[r²SCAN] M'-type yttrium tantalate: cohesive energy with SOC = 7.39 eV per atom
[r2SCAN+rVV10 with HSE06 band edges] YMgAlSe4 [Imma], Sc on Mg's site (remark: Its formation energy is below zero at every Fermi level, so either the crystal takes up this defect in bulk, or a competing phase that would limit it isn't listed): transition level ε(+/0) measured from the VBM = 1.37 eV, transition level ε(+/0) measured down from the CBM = 0.02 eV
[r²SCAN] BaP10 [Cmc21], (011) surface, ending in 2 P over P: E_vac − EF = 5.3 eV
[r²SCAN] LaZn2Al2 [I4/mmm], (101) surface, ending in Zn over Al: surface energy σ = 1.4 J m-2
[r2SCAN+rVV10] HgSe1−xTex (x = 0.619) [P3_221], random solid solution: volume = 29 A^3/atom
[r2SCAN+rVV10] Sr2CoRhSi2 [P-4m2]: minimum cobalt–silicon bond distance d_min = 2.31 Å, minimum rhodium–silicon bond distance d_min = 2.31 Å, minimum strontium–silicon bond distance d_min = 3.20 Å
[r2SCAN+rVV10 with HSE06 band edges] ordered Ga0.5Al0.5Sb [P-4m2], substitutional oxygen on the antimony site (OSb) (remark: further charges may be stable): transition level ε(+/-) measured from the VBM = 0.51 eV, transition level ε(+/-) measured down from the CBM = 0.59 eV
[HSE] Ca3AlP3 [Pnma], antisite phosphorus on the aluminum sublattice (PAl) (remark: further charges may be stable): transition level ε(2+/+) measured from the VBM = 0.59 eV, transition level ε(2+/+) measured down from the CBM = 0.97 eV, transition level ε(+/0) measured from the VBM = 0.70 eV, transition level ε(+/0) measured down from the CBM = 0.86 eV, transition level ε(0/2-) measured from the VBM = 1.43 eV, transition level ε(0/2-) measured down from the CBM = 0.13 eV
[r2SCAN+rVV10] SnTe1−xSbx (x = 0.5) [Fm-3m], random solid solution: formation energy = -0.1 eV per atom
[r²SCAN] KBi2CuS4(110) slab [Cmc2_1], S termination above K, from the bulk band edges: ionization potential (IP) = 4.6 eV
[r2SCAN+rVV10 with HSE06 band edges] actinium trichloride (AcCl3) [P6_3/m], chlorine-site vacancy (VCl), in the growth that favours it most: formation energy with the Fermi level at midgap = -0.78 eV
[DD-RSH-CAM] gallium monoxide (GaO) [P4_12_12], oxygen-site vacancy (VO): transition level ε(2+/0) measured from the VBM = 2.36 eV, transition level ε(2+/0) measured down from the CBM = 3.73 eV, transition level ε(0/-) measured from the VBM = 4.89 eV, transition level ε(0/-) measured down from the CBM = 1.21 eV, transition level ε(-/2-) measured from the VBM = 5.31 eV, transition level ε(-/2-) measured down from the CBM = 0.79 eV
[r²SCAN] Cd2GeAs4(001) slab [Pnma], 2 As termination above 2 Cd: average surface stress (fxx + fyy)/2 (positive in tension) = 0.3 N/m
[r²SCAN] Sc3ZrAl8(0001) slab [R3m], Sc termination above Al, Sc, 3 Al and Sc: E_vac − EF = 3.6 eV
[r²SCAN] DyCoGa5(001) slab [P4/mmm], DyGa termination above 2 Ga: E_vac − EF = 3.4 eV
[HSE] ordered ZnTe0.25Se0.75 [R3m], antisite tellurium on the zinc sublattice (TeZn), site 3a at 0 0 0.49 (remark: further charges may be stable): transition level ε(+/0) measured from the VBM = 0.02 eV, transition level ε(+/0) measured down from the CBM = 1.49 eV, transition level ε(0/-) measured from the VBM = 1.21 eV, transition level ε(0/-) measured down from the CBM = 0.31 eV, transition level ε(-/2-) measured from the VBM = 1.41 eV, transition level ε(-/2-) measured down from the CBM = 0.11 eV
[r²SCAN] Zn2VO3(PO4) [Cm], (010) slab, Zn termination above O: energy of filled surface states above the top of the valence band = 0.22 eV, average surface stress (fxx + fyy)/2 (positive in tension) = 0.2 N/m
[r2SCAN+rVV10 with HSE06 band edges] In2Se2S [I4_1md], selenium-site vacancy (VSe): number of unpaired electrons per defect of charge +2 = 0.00, number of unpaired electrons per defect of charge 0 = 0.00, number of unpaired electrons per defect of charge -1 = 1, number of unpaired electrons per defect of charge -2 = 0.00
[r2SCAN+rVV10 with HSE06 band edges] GST124 (GeSb2Te4) [R3m], germanium-site vacancy (VGe) (remark: further charges may be stable): transition level ε(0/-) measured from the VBM = 0.00 eV, transition level ε(0/-) measured down from the CBM = 0.40 eV, transition level ε(-/2-) measured from the VBM = 0.00 eV, transition level ε(-/2-) measured down from the CBM = 0.40 eV
[r2SCAN+rVV10] PbSe1−xSx (x = 0.622) [Fm-3m], random solid solution: volume = 27 A^3/atom
[r2SCAN+rVV10 with HSE06 band edges] SrZn2Sb2 [P-3m1], substitutional vanadium on the zinc site, in the growth that favours it most (remark: further charges may be stable): formation energy with the Fermi level at midgap = 0.64 eV
[r²SCAN] β-silicon triboride(110) slab, a half layer of B termination above Si and 2 B: surface relaxation Δz of the outer B atoms (relative to the slab center, outward positive) = -0.13 Å
[HSE] calcium azide (Ca(N3)2) [Fddd], (001) slab, a half layer of N termination above Ca, from the bulk band edges: ionization potential (IP) = 8.2 eV
[r2SCAN with HSE06 band edges] Ti2O(PO4)2 [P-1], substitutional tantalum on the titanium site (TaTi), site 2i at 0.28 0.77 0.15 (remark: further charges may be stable): transition level ε(+/0) measured from the VBM = 3.54 eV, transition level ε(+/0) measured down from the CBM = 1.25 eV